Simulation summary

1. disilicon dinitride oxide, lattice N atom given an initial recoil energy, sinoite structure, axes c < b < a, PKA bonded to 3 Si, 200-atom supercell, 0 K, recoil about 3° off the line of one of its bonds, towards that neighbour, 3° from the nearest bond direction, 167° from the c axis, impact parameter 0.1 Å to the Si atom 1.7 Å ahead: r²SCAN molecular dynamics (remark: this method missed its lab check in oxides; a lower window of damage may have been missed; from the kinematics of one head-on collision with a free atom) kinematic threshold energy Eth of incident Xe ions for any lasting lattice damage 203 eV, E_min of electrons to transfer Ed (any surviving defect) 339 keV